Calculated properties

## cubic indium phosphide (F-43m), potassium interstitial (K(i))
r²SCAN+rVV10 results
QTAIM charge of the K atom with the defect in the +1 charge state: 0.64 e

## a-SiO2 with an OH site density of 4.1 sites/nm², reaction O-H* + Hf(MeCp)2Me(OMe) → O-Hf(MeCp)2Me* + MeOH (Hf(MeCp)2Me(OMe) = methoxo(methyl)bis(methylcyclopentadienyl)hafnium) at a full inhibitor layer of (dimethylamino)trimethylsilane (bound by SiMe3(NMe2) + H* → SiC3H9* + C2H7N; 2.8 per nm²), less one molecule per cell,, 1.45 nm² cell, gas at 10 Pa
transition-state theory on optB88-vdW//r²SCAN+rVV10 results
remark: not checked against measurements; one patch of a glass that a learned potential made; the separated products may be too high; the slab has a lower form; with estimated vibrations
Arrhenius activation energy for desorption of the gaseous product at 250 °C: 0.58 eV
base-10 logarithm of the product desorption rate constant in s⁻¹ at 250 °C: 11.2